* unsupported (010) nanosheet comprising 6 cationic layers of antipolar Pbca-ZrO$_{2}$, indexed on a 10.1 × 5.3 × 5.1 Å cell, in-plane lattice relaxed, with areas as cut, bare: r2SCAN+rVV10 (remark: not checked against measurements; the k-mesh can miss a band edge) mean ionization potential (IP) of the top and bottom surfaces 8.13 eV, electron affinity E$_{vac}$ − E$_{C}$ (avg. of both sides) 4.50 eV, calculated band-gap energy (counting any surface states) 3.63 eV
* substrate-free HfO$_{2}$ film with a thickness of 6 cation layers, cut parallel to the (101) plane of the polar Pca21 crystal, polar axis c, with 1 × (OH⁻ added on the positive face and H⁺ added on the negative face) per 36 Å² cell: r2SCAN+rVV10 (remark: not checked against measurements; sensitive to the arrangement of H; the k-mesh can miss a band edge) IP of the P+ surface 6.21 eV, ionization energy of the negative polar surface 6.09 eV, electron affinity (positive polarization face) 1.79 eV, χ (P⁻ surface) 1.67 eV, calculated band-gap energy (counting any surface states) 4.42 eV